When randomly distributed Hf_Al substitutional defects in Cu-Al compound CuAl2 (space group I4/mcm, No. 140) (c = 11.9/100 per lattice site, or 18% relative to Al sites only) is calculated with PBEsol, the typical nearest-neighbour Hf–Hf separation is 3.12 Å, the typical d_NN(Hf→Cu) is 2.68 Å, the typical d_NN(Hf→Al) is 2.82 Å, the typical nearest-neighbour Cu–Cu separation is 2.43 Å, the typical d_NN(Cu→Al) is 2.48 Å and the typical nearest-neighbour Al–Al separation is 2.72 Å.